rhombohedral Al6N5As (R3, rhombohedral), +1% biaxial strain in the (0001) plane by AM05 => calculated bandgap energy 2.06 eV